{"formula": "LuOs2Si2", "sg": "#139", "case": "(111) single crystal, transport along [1-10], fully diffuse surface scattering (p = 0)", "xc": "r2SCAN + a Boltzmann size-effect model", "remark": "not checked against measurements; its bulk resistivity comes from a calculation that missed its lab check", "square-wire resistivity at 295 K and 5 nm linewidth [uOhm cm]": 39.7, "square-wire resistivity at 295 K and 10 nm linewidth [uOhm cm]": 30.7, "square-wire resistivity at 295 K and 20 nm linewidth [uOhm cm]": 26.0}
{"formula": "alpha-Al3Y", "case": "(10-11) single crystal, transport along [-12-10], fully diffuse surface scattering (p = 0)", "xc": "r2SCAN + a Boltzmann size-effect model", "remark": "not checked against measurements; its bulk resistivity comes from a calculation that missed its lab check", "square-wire resistivity at 295 K and 5 nm linewidth [uOhm cm]": 75.9, "square-wire resistivity at 295 K and 10 nm linewidth [uOhm cm]": 49.0, "square-wire resistivity at 295 K and 20 nm linewidth [uOhm cm]": 35.4}
{"formula": "CrB-type BTa", "case": "no grain boundaries, completely diffuse surface scattering, orientation average", "xc": "r2SCAN+SOC + a Boltzmann size-effect model", "remark": "not checked against measurements; its bulk resistivity comes from a calculation that missed its lab check", "square-wire resistivity at 295 K and 5 nm linewidth [uOhm cm]": 45.7, "square-wire resistivity at 295 K and 10 nm linewidth [uOhm cm]": 28.5, "square-wire resistivity at 295 K and 20 nm linewidth [uOhm cm]": 19.7, "square-wire resistivity at 295 K and 50 nm linewidth [uOhm cm]": 14.4}
{"formula": "Ru2Si2Y", "sg": "#139", "case": "(001)-oriented single crystal, current in the (001) plane at 90° to [100], completely diffuse boundary scattering at the surfaces", "xc": "r2SCAN + a Boltzmann size-effect model", "remark": "not checked against measurements; its bulk resistivity comes from a calculation that missed its lab check", "square-wire resistivity at 295 K and 5 nm linewidth [uOhm cm]": 58.6, "square-wire resistivity at 295 K and 10 nm linewidth [uOhm cm]": 37.7, "square-wire resistivity at 295 K and 20 nm linewidth [uOhm cm]": 27.4}
{"formula": "Al2NiSc", "sg": "#63", "case": "no grain boundaries, completely diffuse surface scattering, orientation average", "xc": "RPBE + a Boltzmann size-effect model", "remark": "not checked against measurements; its bulk resistivity comes from a calculation that missed its lab check", "square-wire resistivity at 295 K and 5 nm linewidth [uOhm cm]": 59.9, "square-wire resistivity at 295 K and 10 nm linewidth [uOhm cm]": 40.6, "square-wire resistivity at 295 K and 20 nm linewidth [uOhm cm]": 30.9, "square-wire resistivity at 295 K and 50 nm linewidth [uOhm cm]": 25.3}
{"formula": "ε1-Cu3Ge", "sg": "#59", "case": "top surface (010), transport along [100], monocrystalline, completely diffuse boundary scattering, cell chosen with a < b", "xc": "r2SCAN + a Boltzmann size-effect model", "remark": "not checked against measurements; its bulk resistivity comes from a calculation that missed its lab check", "square-wire resistivity at 295 K and 5 nm linewidth [uOhm cm]": 20.4, "square-wire resistivity at 295 K and 10 nm linewidth [uOhm cm]": 13.3, "square-wire resistivity at 295 K and 20 nm linewidth [uOhm cm]": 9.58}
{"formula": "AlMgSi", "sg": "#62", "case": "(111) single crystal, transport along [1-10], fully diffuse surface scattering (p = 0)", "xc": "r2SCAN + a Boltzmann size-effect model", "remark": "not checked against measurements; its bulk resistivity comes from a calculation that missed its lab check", "square-wire resistivity at 295 K and 5 nm linewidth [uOhm cm]": 109, "square-wire resistivity at 295 K and 10 nm linewidth [uOhm cm]": 68.6, "square-wire resistivity at 295 K and 20 nm linewidth [uOhm cm]": 47.9}
{"formula": "Ca2MgPd2", "sg": "#71", "case": "(010) single crystal, transport along [100], fully diffuse surface scattering (p = 0)", "xc": "r2SCAN + a Boltzmann size-effect model", "remark": "not checked against measurements; its bulk resistivity comes from a calculation that missed its lab check", "square-wire resistivity at 295 K and 5 nm linewidth [uOhm cm]": 23.9, "square-wire resistivity at 295 K and 10 nm linewidth [uOhm cm]": 15.0, "square-wire resistivity at 295 K and 20 nm linewidth [uOhm cm]": 10.4}